Simulation summary

r2SCAN+rVV10 gives YI2F (space group Immm) a hole mass (along b) of 0.54 m_e, a hole mass (along a) of 2.5 m_e and a hole mass (along c) of 3.9 m_e. r²SCAN gives Ho2Cu(SO4)2(TeO3)2 (space group P-1) a hole mass (at 12° from b) of 49 m_e. r2SCAN+rVV10 predicts that FrCuBr3 (space group I4/mmm) has a hole mass (in the ab plane) of 0.25 m_e and a hole mass (along c) of 2.3 m_e. r2SCAN+rVV10 predicts that FrK5I6 (space group C2/m) has a hole mass (along [101]) of 2.0 m_e, a hole mass (along b) of 2.9 m_e and a hole mass (along [10−1]) of 3.6 m_e. r2SCAN+rVV10 gives Ba3Al2Te6 (space group C2/c) a hole mass (at 4° from the normal to the ab plane) of 0.49 m_e, a hole mass (along b) of 1.4 m_e and a hole mass (at 4° from a) of 1.9 m_e. r²SCAN gives CsClF2 (space group Pnnm) a hole mass (along b) of 8.4 m_e, a hole mass (along a) of 13 m_e and a hole mass (along c) of 14 m_e. r2SCAN+U+rVV10 gives CsMgMoCl6 (space group P312) a hole mass (in the ab plane) of 9.1 m_e and a hole mass (along c) of 13 m_e. r2SCAN+rVV10 gives Ba3Pr2UAs6 (space group C2/m) a hole mass (at 8° from the normal to the bc plane) of 0.89 m_e, a hole mass (at 8° from c) of 1.1 m_e and a hole mass (along b) of 1.4 m_e. r²SCAN gives yavapaiite-type BaTi(PO4)2 a hole mass (along b) of 1.4 m_e, a hole mass (at 34° from c) of 2.7 m_e and a hole mass (at 34° from the normal to the bc plane) of 23 m_e. r2SCAN+rVV10 predicts that Tl2Y2US6 (space group C2/m) has a hole mass (along b) of 19 m_e and a hole mass (at 6° from a) of 30 m_e. r2SCAN+rVV10 predicts that C16H28CuN4O14 (space group P-1) has a hole mass (at 3° from b) of 3.1 m_e. r2SCAN+rVV10 gives C4H6Cl2CuN2O2 (space group Pc) a hole mass (along a) of 11 m_e, a hole mass (normal to the ab plane) of 20 m_e and a hole mass (along b) of 34 m_e. r2SCAN+rVV10 gives La2PdS3 (space group C2/c) a hole mass (at 4° from c) of 0.34 m_e, a hole mass (along b) of 2.3 m_e and a hole mass (at 4° from the normal to the bc plane) of 5.2 m_e. r²SCAN predicts that BaCa(CO3)2 (space group C2/c) has a hole mass (along b) of 1.9 m_e, a hole mass (along [101]) of 2.3 m_e and a hole mass (at 12° from [10−1]) of 11 m_e. r2SCAN+rVV10 gives Cs5GeAs3 (space group Pnma) a hole mass (along b) of 1.7 m_e, a hole mass (along a) of 6.8 m_e and a hole mass (along c) of 7.1 m_e. r²SCAN predicts that Na2MgCl4 (space group Pbam) has a hole mass (along b) of 2.2 m_e, a hole mass (along a) of 3.8 m_e and a hole mass (along c) of 4.9 m_e. r²SCAN gives Nb9VO25 (space group I-4) a hole mass (in the ab plane) of 7.4 m_e and a hole mass (along c) of 3.0 m_e. r²SCAN predicts that Cu6Fe2SnS8 (space group P-4m2) has a hole mass (in the ab plane) of 0.75 m_e and a hole mass (along c) of 1.5 m_e. r2SCAN+U gives MgFeO3 (space group R-3) a hole mass (in the ab plane) of 8.1 m_e. r²SCAN gives LaIrSe3 (space group Pnma) a hole mass (along b) of 0.60 m_e, a hole mass (along c) of 1.4 m_e and a hole mass (along a) of 1.6 m_e. r²SCAN predicts that RhAsS (space group Pmn21) has a hole mass (along a) of 0.40 m_e, a hole mass (along c) of 0.61 m_e and a hole mass (along b) of 0.78 m_e. r2SCAN+rVV10 gives Rb2TlBr5 (space group I4mm) a hole mass (in the ab plane) of 1.1 m_e and a hole mass (along c) of 10 m_e. r2SCAN+rVV10 predicts that C8H12Ag2N4O6S (space group C2/c) has a hole mass (at 4° from a) of 2.2 m_e, a hole mass (along b) of 3.2 m_e and a hole mass (at 4° from the normal to the ab plane) of 7.0 m_e. r2SCAN+rVV10 predicts that Y3Ag3HfSe8 (space group R-3m) has a hole mass (in the ab plane) of 0.68 m_e and a hole mass (along c) of 0.46 m_e.